Simulation summary

Formula; Space group; System; Method; Remark; Isotropic hyperfine parameter a(⁶⁹Ga) [MHz]; b(⁶⁹Ga) (axial hf term, A∥ = a + 2b) [MHz]
wurtzite GaN; No. 186; Pt at the Ga position (Pt_Ga), charge +1, spin 1, about Cs symmetry, nucleus: Ga with 4 N at 1.93 to 1.99 Å, 3.24 Å from the atom with the most spin, mean of 2 alike; PBEsol on HSE06 geometries; "the ground state is unsure; the isotropic part lacks core polarization"; 16.7; 2.43
β-Ga2O3; C2/m; Mg on Ga's site next to N on O's site, charge +3, spin 1/2, on the O site with 3 Ga at a mean 1.91 Å and the Ga site with 6 O at a mean 2.00 Å, about C1 symmetry, nucleus: Ga with 3 O at 1.78 to 1.81 Å and 1 N at 2.17 Å, 2.17 Å from the atom with the most spin; DFT-HSE06; the isotropic part lacks core polarization; -29.3; 3.50
zincblende GaAs; -; Ga–Ga complex (Ga_As–Ga_As), charge +1, spin 1/2, about Cs symmetry, nucleus: Ga with 5 Ga at 2.38 to 2.91 Å, part of the defect, 2.91 Å from the atom with the most spin; r2SCAN on HSE06 geometries; "the ground state is unsure; the isotropic part lacks core polarization; in a test radical the isotropic part was over 25% off the all-electron value"; 6.66; -3.31
zincblende GaP; -; Zr at the Ga position (Zr_Ga), charge -1, spin 1, about Td symmetry, nucleus: Ga with 4 P at 2.33 to 2.37 Å, 3.91 Å from the atom with the most spin, mean of 12 alike; DD-PBE0 on HSE06 geometries; "a mean over unlike nuclei or directions; the isotropic part lacks core polarization"; 121; 1.70